Relaxed structures from a DFT study of Hf on Si's site at the 90° Shockley partial in Si (Fd-3m)

They can include metastable forms and reference structures, such as a clean host or a free molecule. Learned potentials proposed many of the starting structures, and made any amorphous part.

The defect in the dipole's cell (HfSi575), relaxed in r2SCAN:
576
Lattice="18.8602 -18.9094 0.0129 21.0645 18.9094 -0.0214 0 0 15.3992" pbc="T T T"
Si 21.824 -15.347 0.014
Si 21.737 -12.99 0.013
Si 17.284 -12.208 0.011
Si 23.922 -12.16 0.015
Si 10.545 -9.874 0.009
Si 17.259 -9.842 0.011
Si 23.901 -9.818 0.016
Si 19.486 -9.056 0.014
Si 19.519 -6.696 0.019
Si 26.134 -6.698 0.017
Si 8.261 -5.882 0.006
Si 15.071 -5.9 0.008
Si 21.746 -5.904 0.021
Si 28.344 -5.93 0.042
Si 15.17 -3.533 0.01
Si 21.854 -3.548 0.024
Si 3.679 -2.753 0.011
Si 17.446 -2.761 0.014
Si 24.087 -2.756 0.023
Si 17.739 -0.411 0.022
Si 24.287 -0.398 0.043
Si 1.077 0.398 0.012
Si 19.976 0.397 0.012
Si 20.257 2.747 0.017
Si 26.975 2.744 0.023
Si 7.337 2.792 0.001
Si 13.743 2.892 0.022
Si 29.318 3.396 0.015
Si 22.505 3.547 0.02
Si 15.954 3.598 0.015
Si 29.351 5.805 0.008
Si 16.018 5.932 0.014
Si 22.616 5.906 0.011
Si 31.598 6.629 -0.014
Si 18.227 6.708 0.008
Si 24.86 6.683 0.014
Si 24.893 9.05 0.003
Si 11.646 9.062 -0.002
Si 18.251 9.054 0.004
Si 13.86 9.8 0.031
Si 27.129 9.831 0.008
Si 20.457 9.851 -0.002
Si 20.424 12.206 -0.011
Si 27.104 12.207 -0.005
Si 22.631 12.998 -0.011
Si 22.536 15.357 -0.019
Si 28.402 -3.585 0.067
Si 30.612 -2.859 0.146
Si 3.344 -0.395 0.071
Si 7.628 0.429 0.069
Si 26.501 0.429 0.112
Si 13.846 12.126 0.065
Si 13.348 0.61 0.27
Si 31.105 -0.598 0.599
Si 11.133 0.616 1.259
Si 33.308 -0.601 1.625
Si 11.722 -3.425 1.807
Si 10.576 2.867 1.764
Si 16.315 -16.149 1.92
Si 18.517 -15.347 1.932
Si 18.419 -12.99 1.932
Si 25.023 -12.958 1.926
Si 13.891 -12.261 1.928
Si 20.627 -12.199 1.936
Si 13.891 -9.867 1.925
Si 20.597 -9.843 1.936
Si 27.189 -9.819 1.915
Si 16.131 -9.066 1.938
Si 29.407 -9.097 1.934
Si 9.431 -9.042 1.935
Si 22.806 -9.043 1.942
Si 29.408 -6.778 1.947
Si 16.167 -6.69 1.944
Si 22.835 -6.693 1.945
Si 9.437 -6.637 1.925
Si 18.414 -5.911 1.946
Si 25.05 -5.91 1.941
Si 11.689 -5.825 1.867
Si 4.834 -3.529 1.94
Si 33.749 -2.887 1.907
Si 14.06 -2.703 1.914
Si 37.694 0.399 1.872
Si 16.968 2.746 1.943
Si 4.072 2.762 1.929
Si 23.595 2.754 1.949
Si 32.723 3.375 1.907
Si 19.192 3.544 1.945
Si 6.224 3.609 1.905
Si 12.71 3.728 1.927
Si 32.714 5.792 1.907
Si 19.298 5.899 1.934
Si 25.975 5.897 1.945
Si 12.735 6.035 1.936
Si 28.248 6.627 1.949
Si 14.954 6.724 1.941
Si 21.52 6.7 1.935
Si 8.341 6.767 1.867
Si 14.963 9.048 1.95
Si 28.267 9.029 1.93
Si 21.557 9.059 1.926
Si 17.157 9.844 1.928
Si 23.78 9.851 1.925
Si 17.124 12.187 1.919
Si 23.757 12.215 1.917
Si 19.314 12.99 1.915
Si 25.98 13.015 1.918
Si 19.214 15.341 1.898
Si 21.398 16.146 1.903
Si 21.07 18.503 1.902
Si 31.605 -6.026 2.015
Si 25.138 -3.558 1.951
Si 18.519 -3.548 1.952
Si 20.769 -2.754 1.95
Si 27.35 -2.785 1.984
Si 7.058 -2.703 1.952
Si 14.53 -0.375 2.017
Si 20.986 -0.398 1.966
Si 27.571 -0.426 1.979
Si 4.476 0.416 1.992
Si 16.75 0.394 1.973
Si 23.224 0.41 1.958
Si 30.37 2.637 2.009
Si 25.882 3.531 1.964
Si 31.587 -3.703 2.068
Si 6.789 -0.337 2.104
Si 29.789 0.328 2.284
Si 11.234 -0.342 3.466
Si 34.271 0.337 3.621
Si 9.466 3.684 3.699
Si 15.064 -13.012 3.847
Si 26.09 -9.07 3.848
Si 12.777 -9.032 3.842
Si 12.794 -6.632 3.824
Si 10.661 -2.648 3.754
Si 36.575 -0.415 3.753
Si 1.094 0.405 3.826
Si 33.987 2.701 3.801
Si 13.684 2.781 3.834
Si 36.209 3.531 3.818
Si 9.449 6.008 3.769
Si 31.607 6.634 3.841
Si 18.243 9.033 3.848
Si 27.149 9.871 3.844
Si 20.419 12.195 3.839
Si 27.146 12.261 3.838
Si 22.624 12.989 3.84
Si 22.523 15.345 3.828
Si 18.114 16.147 3.82
Si 19.643 -16.145 3.857
Si 21.829 -15.342 3.865
Si 21.732 -12.991 3.861
Si 17.287 -12.214 3.856
Si 23.925 -12.194 3.86
Si 10.548 -9.87 3.855
Si 23.891 -9.851 3.862
Si 17.264 -9.849 3.858
Si 19.489 -9.061 3.862
Si 19.524 -6.701 3.865
Si 26.097 -6.742 3.863
Si 28.311 -6.04 3.867
Si 15.057 -5.872 3.868
Si 21.748 -5.905 3.869
Si 8.324 -5.8 3.858
Si 28.334 -3.732 3.883
Si 34.823 -3.611 3.854
Si 15.131 -3.495 3.877
Si 21.851 -3.55 3.872
Si 8.311 -3.385 3.851
Si 3.657 -2.763 3.855
Si 24.076 -2.756 3.873
Si 17.425 -2.747 3.881
Si 3.328 -0.403 3.859
Si 17.703 -0.396 3.949
Si 24.284 -0.401 3.871
Si 13.431 0.424 3.909
Si 19.962 0.401 3.92
Si 26.503 0.379 3.868
Si 26.98 2.71 3.899
Si 20.261 2.75 3.875
Si 7.292 2.894 3.857
Si 15.904 3.539 3.864
Si 22.508 3.553 3.872
Si 29.353 5.826 3.904
Si 16 5.887 3.86
Si 22.622 5.915 3.861
Si 18.21 6.683 3.858
Si 24.865 6.705 3.862
Si 11.642 6.771 3.858
Si 11.642 9.091 3.865
Si 24.907 9.076 3.851
Si 13.863 9.804 3.876
Si 20.449 9.839 3.851
Si 13.853 12.126 3.899
Si 16.027 12.955 3.851
Si 30.474 -2.881 3.998
Si 29.32 3.426 3.958
Si 7.7 0.604 4.122
Si 29.913 -0.628 4.486
Si 9.904 0.607 5.125
Si 27.728 -0.612 5.578
Si 10.442 2.85 5.631
Si 11.712 -3.433 5.74
Si 33.451 -0.425 5.654
Si 37.7 0.397 5.68
Si 8.356 6.749 5.72
Si 19.226 15.345 5.745
Si 21.103 18.512 5.727
Si 16.3 -16.154 5.769
Si 18.507 -15.355 5.782
Si 18.413 -12.996 5.784
Si 25.021 -12.943 5.799
Si 13.943 -12.204 5.773
Si 20.622 -12.206 5.788
Si 20.59 -9.851 5.79
Si 13.918 -9.829 5.765
Si 27.197 -9.827 5.768
Si 22.798 -9.058 5.787
Si 29.403 -9.065 5.801
Si 9.431 -9.041 5.781
Si 16.154 -9.047 5.781
Si 16.186 -6.68 5.782
Si 22.823 -6.711 5.794
Si 29.405 -6.742 5.811
Si 9.435 -6.641 5.781
Si 31.614 -6.013 5.828
Si 18.432 -5.905 5.79
Si 25.034 -5.939 5.79
Si 11.684 -5.83 5.762
Si 25.1 -3.603 5.799
Si 4.818 -3.547 5.774
Si 18.541 -3.547 5.795
Si 27.309 -2.892 5.793
Si 33.717 -2.792 5.756
Si 7.028 -2.706 5.767
Si 14.02 -2.696 5.825
Si 20.793 -2.749 5.803
Si 21.066 -0.399 5.821
Si 4.311 0.409 5.814
Si 23.306 0.409 5.818
Si 16.951 2.744 5.798
Si 4.074 2.774 5.779
Si 23.598 2.76 5.799
Si 19.184 3.54 5.795
Si 25.871 3.539 5.8
Si 32.864 3.51 5.761
Si 6.232 3.631 5.801
Si 12.655 3.583 5.761
Si 12.701 5.928 5.77
Si 19.294 5.899 5.786
Si 25.971 5.906 5.789
Si 32.787 5.884 5.76
Si 14.921 6.672 5.781
Si 21.52 6.695 5.786
Si 28.223 6.69 5.789
Si 14.951 9.004 5.783
Si 21.556 9.054 5.777
Si 28.255 9.068 5.774
Si 17.15 9.81 5.771
Si 23.779 9.844 5.777
Si 17.132 12.152 5.757
Si 23.751 12.207 5.766
Si 19.314 12.987 5.761
Si 25.973 12.998 5.764
Si 21.41 16.15 5.753
Si 31.595 -3.689 5.864
Si 6.521 -0.372 5.88
Si 16.58 0.404 5.87
Si 30.64 2.685 5.855
Si 14.259 -0.335 5.959
Si 31.27 0.373 6.074
Si 9.81 -0.372 7.311
Si 34.833 -3.64 7.648
Si 10.409 -2.68 7.597
Si 36.732 -0.409 7.638
Si 26.805 0.357 7.59
Si 34.524 0.369 7.567
Si 9.461 3.675 7.591
Si 9.44 5.998 7.646
Si 19.636 -16.148 7.711
Si 21.824 -15.347 7.716
Si 15.074 -12.993 7.704
Si 21.737 -12.989 7.714
Si 17.295 -12.199 7.711
Si 23.922 -12.159 7.716
Si 10.553 -9.854 7.707
Si 17.267 -9.834 7.712
Si 23.902 -9.817 7.715
Si 12.79 -9.046 7.692
Si 19.494 -9.049 7.715
Si 26.109 -9.036 7.694
Si 12.819 -6.662 7.674
Si 19.529 -6.688 7.721
Si 26.136 -6.696 7.713
Si 8.261 -5.88 7.706
Si 15.076 -5.894 7.709
Si 21.759 -5.896 7.722
Si 28.348 -5.933 7.736
Si 28.406 -3.589 7.743
Si 8.185 -3.507 7.696
Si 15.173 -3.529 7.711
Si 21.874 -3.537 7.732
Si 3.68 -2.754 7.713
Si 17.449 -2.757 7.718
Si 24.116 -2.743 7.729
Si 17.746 -0.409 7.732
Si 24.476 -0.4 7.683
Si 1.074 0.398 7.72
Si 19.988 0.398 7.727
Si 20.261 2.748 7.721
Si 27.038 2.721 7.684
Si 34.022 2.708 7.687
Si 7.335 2.792 7.702
Si 13.74 2.893 7.723
Si 22.511 3.546 7.724
Si 29.338 3.488 7.693
Si 15.95 3.6 7.717
Si 36.229 3.55 7.687
Si 16.016 5.934 7.714
Si 22.618 5.906 7.714
Si 29.36 5.869 7.69
Si 11.642 6.742 7.691
Si 18.225 6.71 7.709
Si 24.862 6.683 7.717
Si 31.615 6.658 7.682
Si 11.643 9.066 7.7
Si 18.25 9.055 7.704
Si 24.893 9.051 7.706
Si 13.866 9.78 7.703
Si 27.128 9.836 7.708
Si 20.456 9.853 7.7
Si 13.86 12.098 7.709
Si 20.424 12.208 7.691
Si 27.103 12.21 7.696
Si 16.035 12.932 7.671
Si 22.631 13.001 7.692
Si 22.536 15.359 7.685
Si 18.121 16.135 7.666
Si 30.62 -2.873 7.822
Si 3.342 -0.395 7.775
Si 7.624 0.429 7.769
Si 13.342 0.611 7.972
Si 31.172 -0.618 8.221
Si 11.129 0.616 8.96
Si 33.337 -0.622 9.311
Si 11.721 -3.424 9.507
Si 10.574 2.868 9.464
Si 16.316 -16.147 9.63
Si 18.519 -15.344 9.637
Si 18.422 -12.987 9.635
Si 25.023 -12.957 9.626
Si 13.905 -12.242 9.628
Si 20.63 -12.194 9.637
Si 13.899 -9.853 9.625
Si 20.604 -9.836 9.637
Si 27.188 -9.819 9.615
Si 16.139 -9.057 9.639
Si 29.401 -9.087 9.642
Si 9.433 -9.039 9.637
Si 22.815 -9.033 9.642
Si 29.409 -6.763 9.65
Si 16.174 -6.682 9.645
Si 22.852 -6.68 9.646
Si 9.437 -6.634 9.626
Si 18.423 -5.905 9.646
Si 25.074 -5.894 9.642
Si 11.689 -5.823 9.568
Si 4.833 -3.531 9.643
Si 33.777 -2.909 9.587
Si 14.059 -2.702 9.614
Si 20.784 -2.748 9.65
Si 21.069 -0.398 9.645
Si 27.697 -0.389 9.633
Si 23.354 0.394 9.613
Si 37.693 0.4 9.603
Si 23.627 2.745 9.637
Si 4.072 2.763 9.631
Si 16.966 2.751 9.645
Si 32.755 3.42 9.601
Si 19.191 3.547 9.644
Si 25.919 3.494 9.636
Si 6.223 3.61 9.606
Si 12.708 3.729 9.627
Si 32.731 5.825 9.605
Si 19.297 5.902 9.635
Si 25.992 5.873 9.631
Si 12.734 6.036 9.636
Si 28.253 6.637 9.648
Si 14.951 6.73 9.639
Si 21.52 6.701 9.635
Si 8.341 6.767 9.568
Si 28.267 9.035 9.63
Si 14.96 9.055 9.644
Si 21.556 9.061 9.627
Si 17.156 9.844 9.627
Si 23.781 9.851 9.626
Si 17.122 12.186 9.617
Si 23.756 12.216 9.62
Si 19.312 12.991 9.615
Si 25.98 13.012 9.622
Si 19.212 15.341 9.602
Si 21.396 16.147 9.607
Si 21.07 18.505 9.617
Si 31.637 -6.111 9.664
Si 31.653 -3.82 9.667
Si 18.53 -3.542 9.653
Si 25.181 -3.537 9.66
Si 27.417 -2.76 9.684
Si 7.057 -2.704 9.653
Si 14.527 -0.374 9.716
Si 4.475 0.416 9.695
Si 16.744 0.398 9.672
Si 30.405 2.758 9.658
Si 6.788 -0.338 9.805
Si 30.024 0.458 9.876
Si 11.232 -0.342 11.167
Si 34.2 0.312 11.358
Si 9.465 3.684 11.399
Si 26.104 -9.053 11.549
Si 12.777 -9.031 11.543
Si 12.795 -6.632 11.524
Si 10.66 -2.649 11.455
Si 36.531 -0.419 11.467
Si 1.096 0.407 11.536
Si 33.964 2.686 11.51
Si 13.683 2.781 11.533
Si 36.192 3.523 11.522
Si 9.449 6.008 11.47
Si 31.607 6.635 11.544
Si 24.874 6.689 11.55
Si 18.239 9.037 11.55
Si 24.911 9.065 11.545
Si 27.151 9.862 11.55
Si 20.414 12.196 11.542
Si 27.147 12.255 11.541
Si 22.62 12.989 11.541
Si 22.518 15.345 11.532
Si 18.103 16.147 11.523
Si 19.644 -16.143 11.561
Si 21.83 -15.337 11.567
Si 15.057 -13.018 11.55
Si 21.737 -12.985 11.562
Si 17.282 -12.217 11.558
Si 23.93 -12.184 11.561
Si 10.549 -9.87 11.557
Si 17.263 -9.85 11.559
Si 23.901 -9.837 11.563
Si 19.49 -9.06 11.562
Si 19.529 -6.7 11.564
Si 26.118 -6.716 11.568
Si 28.336 -5.995 11.589
Si 15.057 -5.871 11.567
Si 21.756 -5.901 11.569
Si 8.324 -5.802 11.56
Si 28.432 -3.668 11.608
Si 34.816 -3.619 11.56
Si 15.131 -3.494 11.575
Si 21.864 -3.546 11.571
Si 8.311 -3.387 11.551
Si 30.717 -3.002 11.612
Si 3.654 -2.763 11.558
Si 24.097 -2.755 11.574
Si 17.426 -2.745 11.576
Si 3.329 -0.404 11.564
Si 17.72 -0.396 11.632
Si 24.359 -0.409 11.569
Si 13.428 0.424 11.607
Si 19.989 0.398 11.587
Si 26.602 0.366 11.607
Si 20.27 2.749 11.565
Si 27.009 2.711 11.595
Si 7.292 2.894 11.557
Si 15.901 3.548 11.564
Si 22.52 3.545 11.557
Si 29.355 5.826 11.601
Si 15.995 5.898 11.563
Si 22.628 5.909 11.554
Si 18.208 6.687 11.558
Si 11.642 6.771 11.558
Si 11.641 9.091 11.566
Si 13.864 9.802 11.579
Si 20.446 9.84 11.551
Si 13.853 12.12 11.603
Si 16.026 12.95 11.551
Si 29.339 3.429 11.655
Si 7.702 0.604 11.821
Hf 29.256 -0.922 11.906
Si 9.905 0.608 12.826
Si 10.443 2.851 13.331
Si 11.712 -3.435 13.44
Si 33.265 -0.454 13.363
Si 37.676 0.39 13.382
Si 8.356 6.748 13.419
Si 21.088 18.511 13.428
Si 16.289 -16.159 13.47
Si 18.498 -15.358 13.482
Si 18.41 -12.998 13.485
Si 25.022 -12.942 13.499
Si 13.921 -12.226 13.475
Si 20.621 -12.206 13.488
Si 13.908 -9.845 13.466
Si 20.592 -9.849 13.489
Si 27.196 -9.828 13.469
Si 16.145 -9.056 13.48
Si 22.802 -9.051 13.487
Si 29.4 -9.065 13.499
Si 9.43 -9.048 13.483
Si 16.18 -6.687 13.48
Si 22.83 -6.703 13.495
Si 29.411 -6.742 13.526
Si 9.435 -6.646 13.482
Si 18.427 -5.91 13.487
Si 25.044 -5.926 13.495
Si 11.682 -5.833 13.462
Si 18.536 -3.551 13.488
Si 25.132 -3.586 13.493
Si 4.819 -3.549 13.473
Si 20.787 -2.752 13.494
Si 27.335 -2.804 13.535
Si 33.71 -2.794 13.464
Si 7.028 -2.707 13.467
Si 14.02 -2.697 13.523
Si 21.06 -0.401 13.499
Si 4.316 0.41 13.514
Si 23.296 0.41 13.489
Si 30.593 2.574 13.547
Si 16.954 2.744 13.492
Si 4.077 2.774 13.478
Si 23.596 2.759 13.492
Si 19.187 3.538 13.486
Si 25.868 3.534 13.493
Si 32.81 3.461 13.465
Si 6.233 3.632 13.5
Si 12.657 3.582 13.46
Si 32.762 5.846 13.462
Si 12.703 5.927 13.468
Si 19.296 5.897 13.482
Si 25.971 5.9 13.485
Si 14.918 6.685 13.488
Si 21.522 6.691 13.479
Si 28.229 6.664 13.5
Si 14.944 9.022 13.5
Si 28.258 9.05 13.481
Si 21.556 9.051 13.473
Si 17.147 9.813 13.475
Si 23.781 9.838 13.471
Si 17.124 12.155 13.466
Si 23.751 12.203 13.463
Si 19.306 12.989 13.463
Si 25.973 12.996 13.464
Si 19.212 15.346 13.451
Si 21.4 16.149 13.455
Si 31.625 -6.042 13.556
Si 31.611 -3.735 13.606
Si 6.525 -0.373 13.58
Si 16.587 0.403 13.555
Si 27.539 -0.456 13.683
Si 14.264 -0.336 13.653
Si 30.968 0.187 13.724
Si 9.813 -0.373 15.011
Si 34.448 0.345 15.227
Si 10.41 -2.681 15.296
Si 36.678 -0.414 15.326
Si 9.463 3.675 15.29
Si 9.441 5.998 15.346
Si 19.636 -16.149 15.407
Si 15.062 -13.007 15.403
Si 12.781 -9.059 15.392
Si 26.108 -9.037 15.394
Si 12.814 -6.672 15.373
Si 34.81 -3.634 15.367
Si 8.187 -3.508 15.395
Si 33.993 2.684 15.383
Si 36.204 3.537 15.385
Si 11.645 6.739 15.387
Si 16.026 12.939 15.382
Si 18.103 16.136 15.373
